r2SCAN+U run on LiCo3O5 [P-1] finished: mass density = 5.35 g/cm³, energy above the lowest-energy combination of other phases = 70 meV/atom